monoclinic NiSn(SO4)2 (C2/m) by r2SCAN+U -> largest sphere-integrated spin magnetisation 1.74 μB
tetragonal Zr10CrSb5 (I422) by r2SCAN -> largest sphere-integrated spin magnetisation 3.09 μB